Computed values

Formula & Symmetry & Case & Theory & Remark & Result \\
\hline
monoclinic (P21/c) HfO2 with La on 9.38% of the cation sites and V on 9.38% of the cation sites & - & stress-free, one quasi-random Hf26La3V3O64 cell & DFT-PBEsol & not checked against measurements; the polar phase is strongly distorted & energy above the polar orthorhombic phase (Pca2_1) -2.1 meV per formula unit \\
CuAl2 (copper dialuminide) & #140 & silver atoms randomly occupying aluminum lattice sites, Al-site fraction 4%, overall site fraction 2.9/100 & DFT-PBEsol & - & N(EF) 0.35 states/(eV atom) \\
diamond cubic elemental silicon & - & Cd substitutional (CdSi), μ_tot(q = 0) = 2 μB, μ_tot(q = -1) = 1 μB & DFT-HSE06 & the spin is unsure; such values missed their lab check & structural relaxation energy of the q = 0 state from the atomic positions of the q = -1 state 0.11 eV; Huang–Rhys factor in charge state 0, starting from the geometry of charge state -1 6.1; ħω_eff, charge state q = 0, along the 0/-1 configuration coordinate 19 meV; structural relaxation energy of the q = -1 state from the atomic positions of the q = 0 state 0.13 eV; Huang–Rhys factor in charge state -1, starting from the geometry of charge state 0 6.2; ħω_eff, charge state q = -1, along the 0/-1 configuration coordinate 22 meV \\
Rh & Fm-3m & randomly placed S atoms on Rh sites, 12.0 per 100 lattice sites & DFT-PBEsol & many defects may have changed form on relaxing; not fully relaxed & typical S–S nearest-neighbor distance 3.23 Å; typical separation of S from its nearest Rh neighbour 2.29 Å; typical Rh–Rh nearest-neighbor distance 2.63 Å \\